According to DFT-r2SCAN, tetragonal ZnAuAg$_2$ (No. 123) has a principal EFG component V$_{zz}$ at the Ag site of -3.50 ×10²¹ V/m², a η$_Q$(Ag) of 0.91, a principal EFG component V$_{zz}$ at the Zn site of 1.03 ×10²¹ V/m², a η$_Q$(Zn) of 0.00, a magnitude of C$_Q$(Zn) of 3.05 MHz and a highest Zn NQR frequency of 0.914 MHz. According to DFT-r2SCAN, monoclinic ErNaP$_4$O$_{12}$ (No. 14) has a principal EFG component V$_{zz}$ at the Na site of 0.77 ×10²¹ V/m², a η$_Q$(Na) of 0.93, a magnitude of C$_Q$(Na) of 1.95 MHz and a highest Na NQR frequency of 1.10 MHz. At the r²SCAN+rVV10 level, orthorhombic URhRbSe$_3$ (No. 63) shows a principal EFG component V$_{zz}$ at the Rb site of 3.30 ×10²¹ V/m², a η$_Q$(Rb) of 0.33, a magnitude of C$_Q$(Rb) of 10.7 MHz, a highest Rb NQR frequency of 5.43 MHz, a principal EFG component V$_{zz}$ at the Rh site of -10.3 ×10²¹ V/m² and a η$_Q$(Rh) of 0.62. At the DFT-r2SCAN level, monoclinic Pt$_2$LaSb$_2$ (No. 11) shows a principal EFG component V$_{zz}$ at the La site of -3.87 ×10²¹ V/m², a η$_Q$(La) of 0.81, a magnitude of C$_Q$(La) of 19.3 MHz and a highest La NQR frequency of 3.84 MHz. At the r²SCAN+rVV10 level, C6H7BrN2O3Pb (P21/c) shows a principal EFG component V$_{zz}$ at the Pb site of 7.64 ×10²¹ V/m², a η$_Q$(Pb) of 0.98, a principal EFG component V$_{zz}$ at the Br site of 10.9 ×10²¹ V/m², a η$_Q$(Br) of 0.16, a magnitude of C$_Q$(Br) of 81.1 MHz and a highest Br NQR frequency of 40.7 MHz. At the DFT-r2SCAN level, trigonal Cs$_2$SeF$_6$ (No. 164) shows a principal EFG component V$_{zz}$ at the F site of 13.1 ×10²¹ V/m² and a η$_Q$(F) of 0.05. According to r²SCAN+rVV10, FrCeAuSe3 (Cmcm) has a principal EFG component V$_{zz}$ at the Fr site of 15.3 ×10²¹ V/m² and a η$_Q$(Fr) of 0.52. According to DFT-r2SCAN, Ra2AgF6 (Cmce) has a principal EFG component V$_{zz}$ at the Ag site of -12.1 ×10²¹ V/m², a η$_Q$(Ag) of 0.05, a principal EFG component V$_{zz}$ at the Ra site of 11.0 ×10²¹ V/m² and a η$_Q$(Ra) of 0.46. According to DFT-r2SCAN, CaCu2Zn10 (Fmmm) has a principal EFG component V$_{zz}$ at the Ca site of -0.75 ×10²¹ V/m², a η$_Q$(Ca) of 0.31, a magnitude of C$_Q$(Ca) of 0.743 MHz, a highest Ca NQR frequency of 0.158 MHz, a principal EFG component V$_{zz}$ at the Cu site of -1.94 ×10²¹ V/m² and a η$_Q$(Cu) of 0.13. According to DFT-r2SCAN, trigonal GaSrSiH (No. 156) has a principal EFG component V$_{zz}$ at the Sr site of 3.31 ×10²¹ V/m², a η$_Q$(Sr) of 0.00, a magnitude of C$_Q$(Sr) of 24.4 MHz, a highest Sr NQR frequency of 4.06 MHz, a principal EFG component V$_{zz}$ at the Ga site of 6.42 ×10²¹ V/m² and a η$_Q$(Ga) of 0.00. At the r²SCAN+U level, monoclinic TiCoBi$_2$O$_6$ (No. 14) shows a principal EFG component V$_{zz}$ at the Bi site of -13.0 ×10²¹ V/m², a η$_Q$(Bi) of 0.52, a magnitude of C$_Q$(Bi) of 132 MHz, a highest Bi NQR frequency of 21.6 MHz, a principal EFG component V$_{zz}$ at the Co site of 10.4 ×10²¹ V/m² and a η$_Q$(Co) of 0.29. According to DFT-r2SCAN, orthorhombic Ga$_2$Au$_5$La (No. 71) has a principal EFG component V$_{zz}$ at the La site of 8.32 ×10²¹ V/m², a η$_Q$(La) of 0.89, a magnitude of C$_Q$(La) of 41.5 MHz, a highest La NQR frequency of 8.13 MHz, a principal EFG component V$_{zz}$ at the Ga site of 7.02 ×10²¹ V/m² and a η$_Q$(Ga) of 0.38.